Simulation summary

[revTPSS] Nb2RuB2 (P4/mnc): calculated density = 8.74 g cm⁻³, density of states at the Fermi level = 0.58 per eV per atom
[DFT (r2SCAN)] Sr2GeSe4 (Pnma, No. 62): calculated density = 4.07 g cm⁻³, E_hull (compound itself excluded from the hull) = 16 meV per atom, E_coh per atom = 4.00 eV atom⁻¹ [measured: Sr2GeSe4 (orthorhombic): density 4.66 g/cm³ (X-ray density from lattice parameters)]
[r2SCAN+rVV10] Cs2ZnZrSe4 (Fddd, No. 70): calculated density = 4.36 g cm⁻³, E_hull (compound itself excluded from the hull) = 36 meV per atom, E_coh per atom = 3.90 eV atom⁻¹
[DFT (r2SCAN)] AgAlGeTe4 (I-4): calculated density = 5.36 g cm⁻³, E_hull (compound itself excluded from the hull) = -7 meV per atom, E_coh per atom = 3.05 eV atom⁻¹
[DFT (r2SCAN)] indium(III) oxide (C2/m, No. 12), nonmagnetic calculation: calculated density = 6.99 g cm⁻³, E_coh per atom = 4.43 eV atom⁻¹ [measured: In2O3 (Ia-3): density 7.2 g/cm³, cohesive energy 4.46 eV per atom (heats of formation)]
[DFT (r2SCAN)] Ba8Sr23VO32 (P4/mmm): calculated density = 5.28 g cm⁻³, E_hull (compound itself excluded from the hull) = 78 meV per atom, E_coh per atom = 5.22 eV atom⁻¹
[DFT (r2SCAN)] YPd5Au2 (I4/mmm, No. 139): calculated density = 12.61 g cm⁻³, E_hull (compound itself excluded from the hull) = 17 meV per atom, E_coh per atom = 4.43 eV atom⁻¹, density of states at the Fermi level = 0.35 per eV per atom
[r2SCAN+rVV10] Nb4Rh2Te13 (C2/m): calculated density = 6.98 g cm⁻³, E_hull (compound itself excluded from the hull) = 43 meV per atom, E_coh per atom = 4.22 eV atom⁻¹, density of states at the Fermi level = 0.17 per eV per atom
[r2SCAN+rVV10] ordered Mg0.5Zn0.5SnAs2 (I-4, No. 82): calculated density = 4.98 g cm⁻³, E_hull (compound itself excluded from the hull) = 8 meV per atom, E_coh per atom = 3.15 eV atom⁻¹
[hybrid DFT (HSE06)] Si53C (F-43m): calculated density = 2.34 g cm⁻³, E_hull (compound itself excluded from the hull) = 42 meV per atom
[DFT (r2SCAN)] CdPdAs4O12 (P-31m): calculated density = 6.05 g cm⁻³, E_hull (compound itself excluded from the hull) = 2 meV per atom, E_coh per atom = 4.07 eV atom⁻¹
[r2SCAN+U] CaTiMo(AsO4)3 (R3c): calculated density = 3.78 g cm⁻³, E_hull (compound itself excluded from the hull) = 51 meV per atom
[DFT (r2SCAN)] Ga2VO4 (Imma): calculated density = 5.80 g cm⁻³, E_hull (compound itself excluded from the hull) = 73 meV per atom, E_coh per atom = 5.24 eV atom⁻¹, density of states at the Fermi level = 0.11 per eV per atom
[r2SCAN+rVV10] ZnP (Pbca, No. 61): calculated density = 4.71 g cm⁻³, E_hull (compound itself excluded from the hull) = 28 meV per atom, E_coh per atom = 2.86 eV atom⁻¹
[DFT (r2SCAN)] SrNi2Ga2 (I4/mmm, No. 139): calculated density = 6.30 g cm⁻³, E_hull (compound itself excluded from the hull) = 49 meV per atom, E_coh per atom = 3.75 eV atom⁻¹, density of states at the Fermi level = 0.68 per eV per atom
[r2SCAN+rVV10] PdIn24As7Se24 (P1, No. 1): calculated density = 5.46 g cm⁻³, E_hull (compound itself excluded from the hull) = 56 meV per atom, E_coh per atom = 3.29 eV atom⁻¹